Computed values

Formula  Space group  Case  Method  Remark  Result
reactant complex of the gas-phase abstraction Al(CH3CH(CH3)O)(CH3)2 + CH3 → Al(CH3CH(CH3)O)(CH2)(CH3) + CH4  -  2S+1 = 2  PBE0-D3(BJ)//ωB97X-D3(BJ)  not checked against measurements  enthalpy minus the summed enthalpies of the isolated reactants, all at 298 K -27.5 kJ/mol
reaction Ru(hfac)2* → Ru(CF3C(O)CC(CF3)O)(hfac)* + H* on Ru(0001)  -  hfac: hexafluoroacetylacetonate  harmonic transition-state theory on rev-vdW-DF2  this method missed its lab check on barriers  log10(k1/s⁻¹), forward step, T = 200 °C 1.2; log10(k1/s⁻¹), forward step, T = 300 °C 3.4; log10(k1/s⁻¹), forward step, T = 400 °C 5.0; log10 of the reverse rate coefficient in s⁻¹ per surface site at 300 °C, for unit coverages of the reacting species 3.0
reaction Ir(Me-amd)(CO)2* + O* → Ir(Me-amd)(CO)* + CO2* on Ir(111)  -  Me-amd: N,N'-dimethylacetamidinate  rev-vdW-DF2  this method missed its lab check  activation barrier from reactants adsorbed at infinite separation 1.47 eV
zincblende GaAs  F4̄3m, no. 216  Mg diffusing interstitially, path: the lowest for long-range travel, charge +2  r2SCAN  -  migration energy barrier 0.85 eV
Lu(OH) + OH dissociation channel of the isolated Lu(OH)₂ molecule  -  -  ωB97M-V//ωB97X-D3(BJ)  not checked against measurements  bond dissociation energy at 0 K 4.36 eV
Pca2₁ HfO₂ with 18.8% Lu on cation sites, compensated by vacancies on 4.69% of O sites  -  σ = 0, Hf₂₆Lu₆O₆₁ SQS (one configuration), lowest path found for P reversal of 32 f.u., no constraint on the path  r2SCAN  not checked against measurements; the polar phase is strongly distorted; a more distorted form of the stress-free polar phase is lower  barrier height for polarization switching 63.5 meV per formula unit
wurtzite GaN with Ca on 16.7% of the cation sites and Si on 16.7% of the cation sites  -  stress-free, one quasi-random Ga32Ca8Si8N48 cell, single domain  LDA  the same calculation in r2SCAN+rVV10 missed its lab check  piezoelectric strain coefficient d31 -2.4 pm/V; piezoelectric strain coefficient d15 -4.5 pm/V
shorted MIM structure with rhodium-terminated RhAl(001) plates and a (001)-oriented P4mm KNbO₃ insulator  -  17 cation layers, KO-terminated, CsCl-type RhAl strained to match the film, abrupt interfaces, single domain, layers numbered from the interface the polarization points away from  r²SCAN+rVV10  not checked against measurements; the electrode is strained by up to 5.6%  out-of-plane polar cation–anion displacement in cation layer 13 0.06 angstrom; out-of-plane polar cation–anion displacement in cation layer 14 0.11 angstrom; out-of-plane polar cation–anion displacement in cation layer 15 0.04 angstrom; out-of-plane polar cation–anion displacement in cation layer 16 0.13 angstrom; out-of-plane polar cation–anion displacement in cation layer 17 -0.23 angstrom
β-Si₃N₄  -  Oᵢ-P_Si pair, q = -1  r2SCAN  -  N Bader charge (one atom, 3.9 Å from the defect center) -2.29 e; Si Bader charge (one atom, 4.0 Å from the defect center) 3.07 e; N Bader charge (one atom, 4.0 Å from the defect center) -2.31 e; Si Bader charge (one atom, 4.2 Å from the defect center) 3.07 e; N Bader charge (one atom, 4.4 Å from the defect center) -2.32 e; average net Bader charge of 2 nitrogen atoms at a distance of 5.3 Å from the defect centre -2.32 e
methyl-terminated amorphous SiO₂ with residual OH (2.8 Si-CH₃ and 1.4 OH per nm²), a model of SiOCH  -  reaction O-H* + Hf(NMe2)4 → O-Hf(NMe2)3* + HNMe2 (Hf(NMe2)4 = tetrakis(dimethylamido)hafnium) at a full inhibitor layer of bis(dimethylamino)dimethylsilane (bound by SiMe2(NMe2)2 + H* → SiC4H12N* + C2H7N; 0.7 per nm²), cell footprint 1.45 nm², gas pressure set to 10 Pa  transition-state theory on HSE06-D3(BJ)//r²SCAN+rVV10  not checked against measurements; one patch of a glass that a learned potential made; the slab may have a lower form; with estimated vibrations  Arrhenius activation energy for desorption of the gaseous product at 250 °C 0.55 eV; log10(k_des/s⁻¹) of the gaseous product at 250 °C 12.5
amorphous multicomponent oxide with In, Ga and Zn cations in a mole ratio of 1:2:1  -  In atom (bonded to 5 O; 3.86 Å from the defect) at an O vacancy holding one H (charge -1; as H on metal; the missing O was bonded to 1 In, 1 Ga and 1 Zn; nearest metals In at 2.0 Å, Zn at 2.1 Å, Ga at 2.6 Å, Ga at 3.2 Å and Zn at 3.5 Å)  LAK on r²SCAN geometries  such values missed their lab check, which had only other elements; a learned potential made the glass; metals trap two of the electrons, and in HSE06 such forms are almost never as stable as charge +1; includes a lasting rearrangement of the glass; the sign means little, as η is near 1  indium-115 quadrupolar coupling C_Q 236 MHz
an interstitial O2 molecule in amorphous In-Zn oxide (In:Zn = 1:5)  -  at a site beside a void where it rests at charge 0 as a triplet O2 molecule, with O bonded to Zn at 2.27 Å, and O bonded to Zn at 2.34 Å, Zn at 2.50 Å  r2SCAN  a learned potential made the glass; not checked against measurements, and a related check on crystals missed; one site in one model  trap depth Ec − Et (−1/0) 0.83 eV
CH3NCH adsorbed on Si-terminated CoSi2(111) precovered with 13.5 Si per nm²  -  1.12 nm² cell  optB88-vdW//rev-vdW-DF2  the same calculation in rev-vdW-DF2 missed its lab check on clean surfaces; the surface itself rearranges  reaction energy to form it from the gases CH₄, NH₃ and H₂ 1.85 eV; adsorption energy relative to that on the clean surface (positive = destabilized) -0.03 eV
interstitial O in amorphous InGaZnO4 of low density (5.53 g/cm³)  -  at a site where it rests at charge 0 as a peroxide ion, with O bonded to Zn at 1.96 Å, In at 2.13 Å, and O bonded to In at 2.18 Å, In at 2.24 Å, In at 2.33 Å  HISS  a learned potential made the glass; not checked against measurements, and a related check on crystals missed; a single hole may be bound too weakly; one site in one model; includes a lasting rearrangement of the glass  effective correlation energy U -2.05 eV
tungsten silicide WSi₂  -  step edge parallel to [33̄1] between (110) terraces, C11b structure, unreconstructed, one layer high, from the vicinal (2 1 -3) surface with terraces 3.4 Å wide  LDA on rescaled PBEsol geometries  the same calculation in r2SCAN+rVV10 missed its lab check  energy to form one repeat length of step edge 1385 meV; ledge energy per unit length 177.3 meV/Å
reaction MoOCl₄* + SiH₃* → MoOCl₃* + SiH₃Cl* on the Si-terminated Mo₃Si(110) surface  -  -  harmonic transition-state theory on optB88-vdW//rev-vdW-DF2  the same calculation in rev-vdW-DF2 missed its lab check on barriers; further bonds break past the saddle  log₁₀(k1/s⁻¹), forward step, per site with θ = 1 for each adsorbed reactant, T = 200 °C 7.1; log₁₀(k1/s⁻¹), forward step, per site with θ = 1 for each adsorbed reactant, T = 300 °C 8.2; log₁₀(k1/s⁻¹), forward step, per site with θ = 1 for each adsorbed reactant, T = 400 °C 9.0; log10 of the reverse rate coefficient in s⁻¹ per surface site at 300 °C, for unit coverages of the reacting species 4.0
substitutional B on the Rh site 0.8 Å below the Si-terminated (011) surface of MnP-type RhSi  -  lattice constants ordered b < a < c, boron displaced from the site upon relaxation  r²SCAN+rVV10 on rescaled rev-vdW-DF2 geometries  the same calculation in rev-vdW-DF2 missed its lab check on pure metals  reaction energy of B-for-Rh substitution by BH₃ gas, with 3/2 H₂(g) and solid Rh as by-products 2.09 eV; energy change on moving the impurity to this site from an equivalent site 3.3 Å below the surface -0.60 eV
α-PdCl₂(110) slab  -  reaction Pd* + 2 Cl* + NH3(g) → Pd vacancy + PdCl2(NH3)(g) at a top Pd atom (originally bonded to 4 Cl), A = 1.55 nm² per surface cell  HSE06-D3(BJ)//r²SCAN+rVV10  not checked against measurements  energy of the overall reaction per atom removed 3.84 eV
cubic Mo  Im3̄m, no. 229  Ni_Mo  PBEsol on r²SCAN geometries  not checked against measurements  solution energy of Ni relative to bulk Ni 0.82 eV
gas-phase reaction Al(CH3CH(CH2)CH3)2Br → Al(CH3CH(CH2)CH3)2 + Br  -  -  optB88-vdW//PBE0-D3(BJ)  not checked against measurements  ΔH_rxn at 298 K 427.6 kJ/mol
the reaction CH3CHCH* → CH2CHCH* + H* on Ni-terminated δ-Ni2Si(100) (axes b < a < c)  -  -  harmonic transition-state theory on RPBE//rev-vdW-DF2  -  log10(k1/s⁻¹), forward step, T = 200 °C 2.4; log10(k1/s⁻¹), forward step, T = 300 °C 4.1; log10(k1/s⁻¹), forward step, T = 400 °C 5.3; log10 of the reverse rate coefficient in s⁻¹ per surface site at 300 °C, for unit coverages of the reacting species 8.5
the gas-phase reaction Al(CH3CH(CH2)CH3)2I → AlH(CH3CH(CH2)CH3)I + CH3C(CH2)CH3  -  -  CCSD(T)//PBE0-D3(BJ)  the same calculation in ωB97M-V missed its lab check  ΔH_rxn at 298 K 109.9 kJ/mol
reaction IrCp(CO)2* → Ir(cyclo[CCHCHCHCH])(CO)2* + H* on Al/Ir-terminated IrAl(110)  -  -  rev-vdW-DF2  -  C–H distance in the transition state, breaking bond 1.33 angstrom; imaginary frequency of the transition state (magnitude, rigid slab) 323 cm-1; net Bader charge of the adsorbate at the transition state -0.77 e; change in forward activation energy on including zero-point energy -0.17 eV
added Y atom in a-SiCN:H (H content 39 at.%)  -  total charge +1, EF halfway between the band edges, sample mean over cells with the metal at each cell's lowest-energy site  DD-PBE0 on r²SCAN geometries  not checked against measurements; the glass is a bond-switching model  solution energy with a gas-phase Y atom as reference -4.96 eV
Ga-substituted Si₃Ge (P-4m2, 12.5% of the Ge sublattice, dopant concentration 1.5×10²¹ cm⁻³)  -  ordered alloy host, periodically repeated neutral impurities of -42m point symmetry, r2SCAN lattice of the dopant-free host  r2SCAN  not checked against measurements  average distance from Ga to its nearest neighbors 2.386 angstrom; magnitude of the Ga off-centring from the lattice site 0.00 angstrom; mean undoped-host bond length at the substitution site 2.396 angstrom
ferroelectric orthorhombic HfO₂  -  Ag_Hf  G₀W₀@r²SCAN + r²SCAN relaxation energies  less sure for a partly filled d or f shell; the host's gap may be too narrow; not converged with the cell's size; not checked against measurements  trap level Et − Ev (−1/0) 1.19 eV; trap level Et − Ev (−2/−1) 1.90 eV; trap level Et − Ev (−3/−2) 3.00 eV
ZnO(0001) (wurtzite, hydroxylated, 5.6 bridging OH/nm²)  -  surface O atom (bonded to 2 H and Zn; donating 2 H bonds to O; 0.5 Å above the adsorbate-free surface's top heavy atom) beside reacted acetic acid (split into C2H3O2 (on Zn) and H (on O)), areal coverage of 0.92 per square nanometer  r²SCAN ΔSCF on r²SCAN+rVV10 geometries  the slab has an unscreened polarization field; other products may be lower  final-state term of ΔEB(O 1s) relative to the substrate peak 1.84 eV
cubic intermetallic CoAl  Pm3̄m, no. 221  free-standing (100) slab, 2.96 nm thick,, 21 atomic planes thick, aluminum outermost on each side  RPBE on rescaled PBEsol geometries  -  largest atomic moment, m_max 0.62 μ_B; minimum atomic magnetic moment m_min (negative when opposite to the largest moment) -0.01 μ_B; net total of the atom-resolved magnetic moments (21-atom cell) 1.74 μ_B
2H-MoS₂  -  Hᵢ-F_S pair, 2H polytype, at the measured lattice, charge 0, atom: Mo with 1 H at 1.64 Å and 5 S at 2.38 to 2.39 Å, 1.6 Å from the defect  PBEsol ΔSCF on r²SCAN geometries  such values missed their lab check, which had only other elements  Mo 3d core-level binding energy shift from the defect-free crystal -0.52 eV
amorphous multicomponent oxide with In, Ga and Zn cations in a mole ratio of 2:2:1  -  O atom (bonded to 1 In and 2 Ga at 1.84 to 2.34 Å), defect-free quenched configuration #1  LAK on r²SCAN geometries  such values missed their lab check; a learned potential made the glass  ¹⁷O quadrupolar coupling constant C_Q 4.22 MHz
perovskite CaTiO3 with 1 Sc for Ti and 1 Ta for Ti in 8 formula units  -  lowest arrangement found, stress-free, space group P1, pseudocubic axes a ≤ b ≤ c  r²SCAN+rVV10  not checked against measurements  cell length a 3.831 angstrom; cell length b 3.844 angstrom; lattice constant c 3.851 angstrom; cell volume divided by the number of formula units 56.69 Å³; mean interoctahedral B–X–B bond angle 152.5 °; largest departure of a unit-cell angle from 90° 1.2 °
hydroxylated monoclinic ZrO2(-111), with 4.5 bridging OH per nm²  -  MoCl5 adsorbed, 1.33 nm² cell  transition-state theory on r²SCAN+rVV10  not checked against measurements; includes a rearrangement of the surface  kB T² d ln k_des/dT for molecular desorption at 250 °C 3.21 eV; lg(A/s⁻¹) for desorption of the undissociated molecule, T = 250 °C 17.8; base-10 logarithm of the rate constant for desorption of the intact molecule in s⁻¹ at 150 °C -20.4; base-10 logarithm of the rate constant for desorption of the intact molecule in s⁻¹ at 250 °C -13.1; base-10 logarithm of the rate constant for desorption of the intact molecule in s⁻¹ at 350 °C -8.1; base-10 logarithm of the rate constant for desorption of the intact molecule in s⁻¹ at 450 °C -4.6